[PBEsol] rock-salt titanium carbide (Fm-3m, cubic), interstitial helium (He_i) diffusion, path: the lowest for long-range travel (remark: not checked against measurements): lowest principal value of the saddle's elastic dipole less the ground state's orientation average (positive if it expands the crystal) = -7.0 eV, middle principal value of the saddle's elastic dipole less the ground state's orientation average (positive if it expands the crystal) = 5.4 eV, highest principal value of the saddle's elastic dipole less the ground state's orientation average (positive if it expands the crystal) = 6.8 eV
[LAK on r2SCAN geometries] amorphous InGaZnO_x (In/Ga/Zn molar ratio 3/2/1), O atom (bonded to 2 In and 1 Ga; 3.07 Å from the defect) at an O vacancy holding one H (charge +1; as H on metal; the missing O was bonded to 2 In, 1 Ga and 1 Zn; nearest metals Ga at 1.9 Å, Zn at 2.5 Å, In at 2.7 Å, In at 3.1 Å and In at 3.6 Å) (remark: such values missed their lab check; a learned potential made the glass): quadrupole coupling C_Q of ¹⁷O = 5.03 MHz
[LDA] wurtzite AlN doped with 8.33% In on the cation sites, (0001) layer biaxially strained by -3%, one quasi-random Al44In4N48 structure, one polar domain (remark: the same calculation in r2SCAN+rVV10 missed its lab check): piezoelectric constant d33,f of a clamped film (along its normal) = 2.37 pm/V
[LAK on r2SCAN geometries] amorphous InGaZnO4 of low density (4.75 g/cm³), O atom (bonded to 2 Ga and 1 Zn; 3.35 Å from the defect) at an O vacancy (charge +2; the missing O was bonded to 2 In and 2 Zn; nearest metals Zn at 1.9 Å, Zn at 2.3 Å, In at 2.3 Å, In at 3.0 Å and Zn at 3.3 Å) (remark: such values missed their lab check; a learned potential made the glass; the structure isn't a minimum in HSE06; includes a lasting rearrangement of the glass): quadrupole coupling C_Q of ¹⁷O = 3.65 MHz
[ωB97M-V/SMD//B3LYP-D4 with 12 explicit outer waters plus a DLPNO-CCSD(T) correction found without them] ligand exchange between [TeO(OH)5]⁻ and C2H4O2 yielding [TeO(C2H3O2)(OH)4]⁻ and H2O in aqueous solution, ligand, in any protonation state: acetate (remark: not checked against measurements, and ωB97M-V/SMD's mean absolute error on binding constants is 1.8 log units): log10 of the equilibrium constant at 25 °C = -0.3
[LAK on r2SCAN geometries] amorphous In-Ga-Zn oxide (In:Ga:Zn = 3:1:2), O atom (bonded to 2 In and 1 Ga; 1.72 Å from the defect) at interstitial H (charge +1; as a hydroxyl; nearest metals Zn at 2.3 Å, Ga at 2.4 Å, Zn at 2.7 Å, In at 2.8 Å and Ga at 2.9 Å) (remark: such values missed their lab check; a learned potential made the glass): quadrupole coupling C_Q of ¹⁷O = 3.85 MHz
[PBEsol] SiO2 (amorphous, surface OH: 4.1 nm⁻²), band of the umbrella of CH3 bonded to C (mixed with the wag of CH2 bonded to C and N; 4 modes per cell) at the reacting site before the step O-H* + O-Hf(NEtMe)3* → (O)2Hf(NEtMe)2* + HNEtMe (earlier: Hf(NEtMe)4 binds at O-H and loses NEtMe as HNEtMe), slab model with a cell area of 1.5 nm² (remark: not checked against measurements; one small patch, and a learned potential made the glass): infrared intensity (per cell, field normal to the surface) = 23 km/mol
[PBEsol + SOC + Landauer transport] sigma-3 [1-10] tilt boundary joining the (441) plane of one bcc W grain to the (225) plane of the other (remark: the same calculation in r2SCAN missed its lab check): specific resistance = 1.66 fΩ m², mean electron reflection probability (incident from the (441) grain) = 55.6 %, mean electron reflection probability (incident from the (225) grain) = 57.0 %, Landauer conductance per area = 0.3393 ×10¹⁵ S/m²
[HSE06 (partly with r2SCAN force constants) + T-matrix and Boltzmann transport] zinc-blende GeSi (F-43m), Ca on Si's site, ordered model, neutral, Ca relaxed off the site (remark: the same calculation in r2SCAN missed its lab check; rough, as its electronic state depends on the k-points; the real, disordered material conducts heat much less well; rough, as it relaxed to another structure than r2SCAN's; that move may be an artifact of one k-point; rough, as its distortion may be an artifact of one k-point): lattice thermal conductivity at 300 K (1e17 defects/cm³) = 129 W/(m K), lattice thermal conductivity at 300 K (1e18 defects/cm³) = 111 W/(m K), lattice thermal conductivity at 300 K (1e19 defects/cm³) = 67.7 W/(m K), lattice thermal conductivity at 300 K (1e20 defects/cm³) = 24.8 W/(m K)
[harmonic transition-state theory on rev-vdW-DF2] the reaction Al(C2H5)* + H* → Al* + C2H6* on Al/Rh-terminated RhAl(110) (remark: this method missed its lab check on barriers): log10 of the forward rate constant in s⁻¹ (200 °C, per site at unit coverages) = -5.3, log10 of the forward rate constant in s⁻¹ (300 °C, per site at unit coverages) = -2.1, log10 of the forward rate constant in s⁻¹ (400 °C, per site at unit coverages) = 0.1, log10 of the backward rate constant in s⁻¹ (300 °C, per site at unit coverages) = 3.1
[CCSD(T)//ωB97X-D3(BJ)] dissociation of gaseous CdBr into Cd and Br atoms (remark: not checked against measurements): bond dissociation energy at 0 K = 1.37 eV
[RPBE//rev-vdW-DF2] reaction Al(N(CH3)2)2(Me-amd)* → Al(N(CH3)2)(Me-amd)* + N(CH3)2* on Al-terminated θ-CuAl2(001), Me-amd: N,N'-dimethylacetamidinate (remark: this method puts whole depositions too far uphill): reaction energy (each species adsorbed separately) = -0.06 eV
[ωB97X-D3(BJ)] gas-phase protolysis CoCp2 + CH3OH → Co(CH3O)Cp + CpH: activation entropy at 298 K and 1 bar (from separated reactants, quartet path) = -132.1 J/(mol K), zero-point contribution to the activation enthalpy (from separated reactants, quartet path) = -9.9 kJ/mol
[PBE0-D3(BJ)//ωB97X-D3(BJ)] the gas-phase dissociative electron attachment e⁻ + InMe2(OtBu) → InMe2 + OtBu⁻ (remark: not checked against measurements): thermochemical threshold energy at 0 K = 1.62 eV
[HSE06-D3(BJ)//r2SCAN+rVV10] hydroxylated α-Al2O3(0001) with 15.3 bridging OH/nm², reaction O-H* + MoCl5 → O-MoCl4* + HCl (first ligand exchange), 1.37 nm² simulation cell (remark: not checked against measurements): adsorption energy before reaction (negative if bound) = -1.51 eV, reaction energy (from the separated reactants to the separated products) = -1.59 eV, reaction energy (from the separated reactants to the separated products, at the best site found) = -1.66 eV, reaction energy (from the separated reactants to the adsorbed products, before desorption) = -2.06 eV, desorption energy of the gaseous product = 0.47 eV
[PBE0-D3(BJ)//ωB97X-D3(BJ)] gaseous MoCp(OMe)2⁻, triplet, anion of: (cyclopentadienyl)dimethoxomolybdenum: electronic energy of the singlet relative to the triplet = 0.19 eV
[r2SCAN ΔSCF] HZO (HfZrO4) (Pc, monoclinic), carbon–fluorine complex (C_O–F_O), polar orthorhombic phase, Hf and Zr in alternate (001) planes, charge -3, on the O site with 2 Hf at 2.12 to 2.24 Å and 2 Zr at 2.15 to 2.26 Å and the O site with 2 Hf at 2.04 to 2.13 Å and 1 Zr at 2.17 Å, atom: F with 2 Hf at 2.13 to 2.43 Å, 1 Zr at 2.14 Å and 6 O at 2.41 to 2.73 Å, part of the defect (remark: such values missed their lab check, which had only other elements): core-level F 1s binding-energy shift (relative to F on O's site at charge +1) = -0.76 eV, initial-state part of the F 1s shift (relative to F on O's site at charge +1) = -0.76 eV, final-state (screening) part of the F 1s shift (relative to F on O's site at charge +1) = 0.00 eV
[r2SCAN] titanium (Ti) (P63/mmc, hexagonal), N trapped at a vacancy, relative to the vacancy-free host, N adjacent to 6 Ti, NH3 as N source and H2 as by-product (remark: not checked against measurements; a site further from the vacancy may bind it more): solution energy (without zero-point energy) = -0.78 eV, solution energy (with zero-point energy) = -1.20 eV
[rev-vdW-DF2] adsorbed Ru(CO)5 on the Ru/Si-terminated (110) surface of CsCl-type RuSi (remark: this method missed its lab check on binding energies): harmonic free energy of adsorption at 10 Pa (200 °C) = -0.62 eV, harmonic free energy of adsorption at 10 Pa (300 °C) = -0.33 eV, harmonic free energy of adsorption at 10 Pa (400 °C) = -0.05 eV
[LAK on r2SCAN geometries] amorphous In-Ga-Zn oxide (In:Ga:Zn = 10:1:1), In atom (bonded to 5 O at 2.07 to 2.17 Å) (the higher in coupling of 2 such), defect-free, quenched sample 2 (remark: such values missed their lab check, which had only other elements; a learned potential made the glass): quadrupole coupling C_Q of ¹¹⁵In = 243 MHz
[HSE06 ΔSCF on r2SCAN+rVV10 geometries] hydroxylated monoclinic HfO2(-111), with 2.3 terminal OH and 2.3 bridging OH per nm², N atom (bonded to 2 C and Hf, and to Hf of the surface; one of 2 alike) of intact adsorbed Hf(NEtMe)4, coverage 0.76 per nm² (remark: not checked against measurements): core-level N 1s binding-energy shift (relative to N bonded to 2 C and Hf in gaseous Hf(NEtMe)4) = -0.08 eV
[r2SCAN on r2SCAN+rVV10 geometries] Nb2O5 (amorphous), one Ar atom, deepest energy well in a single cell, centered 2.72 Å from the closest atom of the undisturbed matrix, with a closest contact of 2.87 Å between Ar and O (remark: not checked against measurements; a learned potential made the glass): solution energy (from the free gas, negative if bound) = 0.36 eV
[r2SCAN+rVV10] pristine Ru(0001), reaction HfCp(NMe2)3 → C11H22HfN3* + H* (by C-H scission; HfCp(NMe2)3 = (cyclopentadienyl)tris(dimethylamido)hafnium) at a full inhibitor layer of ethanethiol (bound by EtSH → C2H5S* + ½ H2; 6.3 per nm²), less one molecule per cell,, 1.57 nm² periodic slab model (remark: an unconfirmed saddle; the inhibitors move aside, over an unknown barrier): Bader charge of the reacting Ru atom at the transition state = -0.03 e, Bader charge of the reacting C atom at the transition state = 0.57 e, Bader charge of the reacting H atom at the transition state = -0.21 e
[r2SCAN-D4//ωB97X-D3(BJ)] loss of CO from Rh(CO)(N2) to give Rh(N2) in the gas phase (remark: not checked against measurements): bond dissociation energy at 0 K = 2.39 eV